First-principles data

NiRb3F6 (space group P-1, #2) by PBE+U -> theoretical gap between occupied and unoccupied bands at the sampled k-points (may overestimate the band gap, reported as 0 below 0.1 eV) 2.61 eV
FeNi2As2O9 (space group P1) by PBE+U -> theoretical gap between occupied and unoccupied bands at the sampled k-points (may overestimate the band gap, reported as 0 below 0.1 eV) 0.59 eV
NiAgNa3O3 (space group Cc, #9) by PBE+U -> theoretical gap between occupied and unoccupied bands at the sampled k-points (may overestimate the band gap, reported as 0 below 0.1 eV) 1.59 eV
VMnLa2O6 (space group P2_1/c, #14) by r²SCAN -> theoretical gap between occupied and unoccupied bands at the sampled k-points (may overestimate the band gap, reported as 0 below 0.1 eV) 0.48 eV
ZrZnNiO4 (space group C2, #5) by r²SCAN -> theoretical gap between occupied and unoccupied bands at the sampled k-points (may overestimate the band gap, reported as 0 below 0.1 eV) 0.53 eV
Sc3NiB2C2 (space group C2/m) by PBE -> theoretical gap between occupied and unoccupied bands at the sampled k-points (may overestimate the band gap, reported as 0 below 0.1 eV) 0.00 eV
TlCrMo2O8 (space group P-3m1) by r²SCAN -> theoretical gap between occupied and unoccupied bands at the sampled k-points (may overestimate the band gap, reported as 0 below 0.1 eV) 2.57 eV
V3TiSr4O12 (space group C2/m, #12) by PBE+U -> theoretical gap between occupied and unoccupied bands at the sampled k-points (may overestimate the band gap, reported as 0 below 0.1 eV) 0.00 eV
FeDyBa3S6 (space group R-3c, #167) by PBE (remark: 4f levels left out) -> theoretical gap between occupied and unoccupied bands at the sampled k-points (may overestimate the band gap, reported as 0 below 0.1 eV) 0.00 eV
TiFeNaF6 (space group P321, #150) by r²SCAN -> theoretical gap between occupied and unoccupied bands at the sampled k-points (may overestimate the band gap, reported as 0 below 0.1 eV) 0.81 eV
NiCo9Mn2Gd (space group Imm2, #44) by PBE+U -> theoretical gap between occupied and unoccupied bands at the sampled k-points (may overestimate the band gap, reported as 0 below 0.1 eV) 0.00 eV
SnMnCu2O4 (space group Pmn2_1, #31) by PBE+U -> theoretical gap between occupied and unoccupied bands at the sampled k-points (may overestimate the band gap, reported as 0 below 0.1 eV) 0.00 eV
Cu2AgMn6O12 (space group P-3, #147) by r²SCAN -> theoretical gap between occupied and unoccupied bands at the sampled k-points (may overestimate the band gap, reported as 0 below 0.1 eV) 0.00 eV
Li3Mn4CoO8 (space group C2/m) by PBE+U -> theoretical gap between occupied and unoccupied bands at the sampled k-points (may overestimate the band gap, reported as 0 below 0.1 eV) 0.00 eV
MnRu2O6 (space group R-3m, #166) by PBE+U -> theoretical gap between occupied and unoccupied bands at the sampled k-points (may overestimate the band gap, reported as 0 below 0.1 eV) 0.00 eV
Cr8Zn3MgO16 (space group Cm, #8) by r²SCAN -> theoretical gap between occupied and unoccupied bands at the sampled k-points (may overestimate the band gap, reported as 0 below 0.1 eV) 2.33 eV
TlCo3O4 (space group I4/m, #87) by PBE+U -> theoretical gap between occupied and unoccupied bands at the sampled k-points (may overestimate the band gap, reported as 0 below 0.1 eV) 0.42 eV
CoMnLi14O9 (space group P3, #143) by PBE+U -> theoretical gap between occupied and unoccupied bands at the sampled k-points (may overestimate the band gap, reported as 0 below 0.1 eV) 2.87 eV
MnCaGeO5 (space group C2/c, #15) by r²SCAN -> theoretical gap between occupied and unoccupied bands at the sampled k-points (may overestimate the band gap, reported as 0 below 0.1 eV) 0.98 eV
ZnMnGeO4 (space group Pnma, #62) by PBE+U -> theoretical gap between occupied and unoccupied bands at the sampled k-points (may overestimate the band gap, reported as 0 below 0.1 eV) 1.35 eV
Mn3ZrSr4O12 (space group Cmmm, #65) by PBE+U -> theoretical gap between occupied and unoccupied bands at the sampled k-points (may overestimate the band gap, reported as 0 below 0.1 eV) 0.00 eV
InMn2Sr5O10 (space group I4/mmm, #139) by r²SCAN -> theoretical gap between occupied and unoccupied bands at the sampled k-points (may overestimate the band gap, reported as 0 below 0.1 eV) 0.00 eV
NiCr3Co2O8 (space group R-3m, #166) by r²SCAN -> theoretical gap between occupied and unoccupied bands at the sampled k-points (may overestimate the band gap, reported as 0 below 0.1 eV) 0.00 eV
SbNi2GaO6 (space group R3, #146) by PBE+U -> theoretical gap between occupied and unoccupied bands at the sampled k-points (may overestimate the band gap, reported as 0 below 0.1 eV) 1.72 eV
MnKP3O9 (space group P-6c2, #188) by r²SCAN -> theoretical gap between occupied and unoccupied bands at the sampled k-points (may overestimate the band gap, reported as 0 below 0.1 eV) 3.80 eV
CdAu4V (space group P2_1, #4) by PBE -> theoretical gap between occupied and unoccupied bands at the sampled k-points (may overestimate the band gap, reported as 0 below 0.1 eV) 0.00 eV
CrNdS3 (space group Pnma, #62) by PBE (remark: 4f levels left out) -> theoretical gap between occupied and unoccupied bands at the sampled k-points (may overestimate the band gap, reported as 0 below 0.1 eV) 0.36 eV
MoCr6Ba4O16 (space group Fmm2, #42) by PBE+U -> theoretical gap between occupied and unoccupied bands at the sampled k-points (may overestimate the band gap, reported as 0 below 0.1 eV) 1.35 eV
V2Ba3Si4O14 (space group C2, #5) by PBE+U -> theoretical gap between occupied and unoccupied bands at the sampled k-points (may overestimate the band gap, reported as 0 below 0.1 eV) 0.13 eV
Mn3PF12 (space group Im-3m, #229) by r²SCAN -> theoretical gap between occupied and unoccupied bands at the sampled k-points (may overestimate the band gap, reported as 0 below 0.1 eV) 0.00 eV
Al7Fe16Y6 (space group Fm-3m, #225) by PBE -> theoretical gap between occupied and unoccupied bands at the sampled k-points (may overestimate the band gap, reported as 0 below 0.1 eV) 0.00 eV
orthorhombic VCrO4 (space group Cmcm, #63) by PBE+U -> theoretical gap between occupied and unoccupied bands at the sampled k-points (may overestimate the band gap, reported as 0 below 0.1 eV) 2.04 eV